{"formula": "WMoGe4", "sg": "Cmmm", "case": "(010) surface, 16.4 Å film", "xc": "DFT-LDA", "work function [eV]": 4.6}